Simulation summary

At the hybrid DFT (HSE06) level, Rb₂Al₂BiAsH₂ [Pm, #6] (-2.4% uniaxial strain along [010], other dimensions held) shows a theoretical minimum direct band gap of 2.042 eV, a ΔE vs. the undeformed cell of 3.389 meV atom⁻¹ and a uniaxial tensile stress (negative in compression) of -1.717 GPa. According to hybrid DFT (HSE06), cesium rubidium thallium iodide (Cs₂RbTl₃I₆) [C2/m, #12] has a formation energy from the elements of -1.3 eV per atom. According to PET-OMat-S (machine-learned potential), MoSn4 [I-42m] has a formation energy from the elements of 0.1 eV per atom. At the DFT-PBEsol level, SrLaCuS3 [Cmcm] (-0.8% uniaxial strain along [010]) shows an atomic volume of 23 Å³/atom. At the r2SCANh level, sodium lanthanum titanium oxide (NaLaTi₂O₆) [P4/mmm, #123] shows a theoretical minimum direct band gap of 3.481 eV. At the r2SCAN+D4 level, ordered GaSe₀.₅S₀.₅ [R3m, #160] (-1% biaxial strain in the (0001) plane) shows an atomic volume of 23 Å³/atom. At the DFT (r2SCAN) level, Mn2CoSi3 [Cmmm] (remark: not the ground state) shows a density of states within about 0.2 eV of the Fermi energy of 0.423 states/eV per atom, a degree of spin polarisation around EF of -49.90 % and a maximum spin magnetic moment on a single atom of 2.114 Bohr magnetons. At the r2SCAN+rVV10 level, Mo2O2ICl7 [P1] (+0.75% biaxial strain in the (100) plane) shows a cell parameter a of 6.278 Å, a unit-cell edge length b of 6.545 Å, a c lattice constant of 7.995 Å, a ρ of 3.391 g/cm³, a nearest-neighbor distance averaged over all atoms of 2.130 Å and a shortest O nearest-neighbour distance of 1.698 Å. At the PET-OMat-S (machine-learned potential) level, intermetallic Ru₃Co₂ [I4/mmm, #139] (-1.2% uniaxial strain along [001]) shows an atomic volume of 13 Å³/atom. At the r2SCAN+rVV10 level, lead cadmium sulfide (Pb₃CdS₄) [P4̄3m, #215] shows a formation energy from the elements of -0.5 eV per atom. According to DD-PBE0, lanthanum bismuth indium oxide (LaBiIn₂O₆) [Pmn2₁, #31] has a photon energy at which the absorption coefficient reaches 10 μm⁻¹ of 4.649 eV, a reflectivity at 589 nm of 15.69 %, a refractive index at a wavelength of 589 nm of 2.312, an imaginary part of the refractive index at 589 nm of 0.000, a refractive index at a wavelength of 193 nm of 2.625 and an imaginary part of the refractive index at 193 nm of 1.266. According to DFT (r2SCAN), HgZn₅Se₄Te₂ [P31m, #157] has an electron effective mass of 0.10 m_e.